Computed values

We ran DFT-PBEsol on GaAlO3(0001) surface [R-3, #148] (thickness t = 13.3 Å) and found that its surface energy is 1.12 J/m².
We ran DFT (LDA) on the (110) surface of CuZr2 [I4/mmm] (9.0 Å film) and found that its density of states within about 0.2 eV of the Fermi level is 1.294 states/eV per atom.
We ran PW91 on CdSe(001) surface [Fm-3m, #225] (thickness t = 14.3 Å) and found that its work function is 5.18 eV.
We ran HSE06@PBE on a two-dimensional structure of MoSeS [C2/m, #12] (layer number N = 1) and found that its ionization potential is 5.71 eV.
We ran PET-OMAD-S (machine-learned potential) on WP2(010) surface [Cmc21, #36] (thickness t = 11.1 Å) and found that its surface energy is 1.43 J/m².
We ran revPBE on fcc Co(110) surface (thickness t = 8.6 Å) and found that its net moment is 1.70 μB per atom.
We ran PET-MAD-S 1.6 (machine-learned potential) on In4As3Sb [P-43m, #215] and found that its energy of formation is -0.32 eV per atom.
We ran DFT-PBEsol on MnCoSi(001) surface [Pnma, #62] (thickness t = 10.2 Å) and found that its work function is 4.32 eV.
When a neutral H interstitial in wurtzite AlAs [P63mc] (36-atom cell) is calculated with DFT-PBEsol (remark: doubtful), the net spin moment of the cell is 0.227 μB and the largest spin moment on one atom is 0.012 μB.
We ran PET-OMat-S (machine-learned potential) on HfGeSi4N8 [P1, #1] and found that its energy of formation is -0.88 eV per atom.
When a (0001) slab of quartz (SiO2) [P3221, #154] (thickness t = 7.3 Å) is calculated with r2SCAN+D4, the electron affinity is 4.45 eV. Experimentally, SiO2 (phase not stated) has an electron affinity of 0.9 eV.
When HfTiO4(100) surface [I-4m2, #119] (thickness t = 3.9 Å) is calculated with PBE+U, the calculated smallest direct gap is 4.207 eV.